## atomic H adsorbed on α-quartz SiO2(10-10) with 7.6 vicinal silanols per nm², coverage of 0.76 × 10¹⁴ cm⁻²
ωB97M-V//r2SCAN+rVV10 results
remark: the same calculation in r2SCAN+rVV10 missed its lab check
Ead (negative values indicate attraction to the surface): 0.04 eV
adsorption energy relative to ½ H2: 2.39 eV

## TaCl5 on mono-Cl-terminated Si(100)-(2×1), both dimer atoms carrying one Cl each, non-dissociative adsorption, θ = 0.85 nm⁻²
ωB97M-V//r2SCAN+rVV10 results
remark: not checked against measurements
Ead (negative values indicate attraction to the surface): -0.45 eV